formula  symmetry  system  experiment  functional  remark  calculated electronic band gap [eV]
barium samarium manganese oxide Ba2Sm2Mn4O11  Ibam  -  -  HSE  4f levels left out  2.85
NbO2  P-1  -  NbO2 (I41/a): band gap = 0.88 eV  r2SCANh  -  0.78
chalcopyrite copper gallium selenide  I-42d  -  band gap = 1.68 eV (chalcopyrite)  DD-r2SCANH with spin-orbit coupling  -  1.27
vanadium(IV) oxide (VO2)  Pmma  -  VO2 (P21/c): band gap = 0.6 eV  HSE  -  1.91
radium osmium oxide RaOs2O6  P-31m  -  -  HSE  -  2.11
molybdenum silicide Mo5Si2  P-1  -  -  r²SCAN  -  0.00
copper magnesium indium selenide CuMg2InSe4  Cm  -  -  HSE  -  1.03
cobalt rhodium oxide CoRh3O6  C2  -  -  r2SCAN+U  -  0.00
Ag2Zn3O4  R-3m  -  -  r²SCAN  -  0.89
SrMgSi2F12  P-3  -  -  r²SCAN  -  8.71
Mg3Ge2O5(OH)4  P31m  -  -  HSE06+D3  -  4.89
rhodium ditelluride (RhTe2)  C2/m  no spin  RhTe2 (phase not stated): band gap = 0 eV (a metal, no gap)  r2SCAN+rVV10  -  0.00